compound  symmetry  case  method  remark  electron band mass [mₑ]
W2MoTe2SSe3  -  nanosheet, +0.75% equibiaxial in-plane strain  GGA-PBE  -  0.43
PbZnSSe  P3m1, trigonal  -  GGA-PBEsol  doubtful: the gap is so narrow that the bands may be inverted  0.30
gallium aluminum nitride Ga2AlN3  P3m1, trigonal  at p = 16 GPa  GGA-PBEsol  -  0.26
HfPtSi  F-43m  -  GGA-PBE  -  1.06
HfSiC2  P6_3mc, hexagonal  -  GGA-PBE  -  0.33
potassium lanthanum tin oxide KLaSn2O6  P4/mmm, tetragonal  uniaxially strained by -3% along [001]  PBE+D3(BJ)  -  0.20
SrPbZrTiO6  Pmm2, orthorhombic  uniaxially strained by -3% along [001]  SCAN  doubtful  0.84
Ge3Si7  I-4m2, tetragonal  -  r2SCAN meta-GGA  -  0.28
Mg5Cd2O7  C2/m  -  GGA-PBEsol  -  0.27
LiNbO2  P63/mmc  +1% biaxial strain in the (0001) plane  r2SCAN meta-GGA  -  1.58
W4SeS7  Cm  -  GFN1-xTB (tight binding)  -  0.63
lead cadmium sulfide Pb3CdS4  R-3m, rhombohedral  -  GGA-PBEsol  doubtful  0.24